{"formula": "ZrTiSe3Te", "sg": "P3m1, trigonal", "xc": "OFR2", "N(E) within ~0.2 eV of EF [states/eV per atom]": 0.235}
{"formula": "NiSi", "sg": "Pmmn, orthorhombic", "case": "applied [010]–[100] shear of +3%", "xc": "r2SCAN", "N(E) within ~0.2 eV of EF [states/eV per atom]": 0.261, "average Fermi velocity [10⁵ m/s]": 5.944, "total energy per atom referenced to zero strain [meV atom⁻¹]": 3.979, "shear component of the stress tensor [GPa]": 3.788}
{"formula": "γ-TiCu", "sg": "P4/nmm", "case": "-3% biaxial strain in the (110) plane", "xc": "r2SCAN", "N(E) within ~0.2 eV of EF [states/eV per atom]": 0.537, "average Fermi velocity [10⁵ m/s]": 4.175, "total energy per atom referenced to zero strain [meV atom⁻¹]": 24.90, "average in-plane stress (σxx + σyy)/2 (tensile > 0) [GPa]": -10.27}
{"formula": "Ti2TaS5Se", "sg": "P3m1, trigonal", "xc": "HSE06+D3(BJ)", "N(E) within ~0.2 eV of EF [states/eV per atom]": 0.235}
{"formula": "hexagonal Pd2Ge", "sg": "P-62m", "case": "+3% biaxial strain in the (0001) plane", "xc": "PBEsol", "N(E) within ~0.2 eV of EF [states/eV per atom]": 0.247, "total energy per atom referenced to zero strain [meV atom⁻¹]": 5.048, "average in-plane stress (σxx + σyy)/2 (tensile > 0) [GPa]": 1.617}
{"formula": "Lu2AsBi", "sg": "R-3m", "case": "on the lattice of La2AsBi", "xc": "r2SCAN", "N(E) within ~0.2 eV of EF [states/eV per atom]": 0.087}
{"formula": "ZrTaSnS6", "sg": "P3m1, trigonal", "case": "at a pressure of 1 GPa", "xc": "LDA", "N(E) within ~0.2 eV of EF [states/eV per atom]": 0.273}
{"formula": "ZrS", "sg": "P4/nmm, tetragonal", "case": "+0.8% (110) biaxial strain", "xc": "HSE06", "N(E) within ~0.2 eV of EF [states/eV per atom]": 0.561}
{"formula": "FeNi2HgN", "sg": "P4/mmm, tetragonal", "case": "constrained to the FeNi2ZnN lattice", "xc": "PBEsol+SOC", "N(E) within ~0.2 eV of EF [states/eV per atom]": 0.852, "maximum local spin moment [Bohr magnetons]": 1.946, "maximum absolute site-resolved orbital moment m_orb [Bohr magnetons]": 0.049}
{"formula": "MoPt2Ag", "sg": "P4/mmm, tetragonal", "xc": "LDA", "N(E) within ~0.2 eV of EF [states/eV per atom]": 0.533, "average Fermi velocity [10⁵ m/s]": 5.334}
{"formula": "Hf3Zr", "sg": "Pm-3m", "xc": "SOGGA", "N(E) within ~0.2 eV of EF [states/eV per atom]": 1.452, "average Fermi velocity [10⁵ m/s]": 4.136}
{"formula": "Sn4SiGe5", "sg": "R3m, rhombohedral", "case": "at a pressure of 1 GPa", "xc": "r2SCAN", "N(E) within ~0.2 eV of EF [states/eV per atom]": 0.071}
{"formula": "NbVB8", "sg": "C2/m, monoclinic", "case": "at a pressure of 6 GPa", "xc": "PBEsol", "N(E) within ~0.2 eV of EF [states/eV per atom]": 0.296}
{"formula": "HfTiAu2", "sg": "P4mm, tetragonal", "xc": "r2SCAN", "N(E) within ~0.2 eV of EF [states/eV per atom]": 0.490, "average Fermi velocity [10⁵ m/s]": 4.600}
{"formula": "Ta4TiCN4", "sg": "P3m1", "xc": "HSE06", "N(E) within ~0.2 eV of EF [states/eV per atom]": 0.184, "electron spin polarization in an energy window around EF [%]": 20.76, "maximum local spin moment [Bohr magnetons]": 0.524}
{"formula": "FeB2", "sg": "P63/mmc, hexagonal", "xc": "PBEsol", "N(E) within ~0.2 eV of EF [states/eV per atom]": 0.460}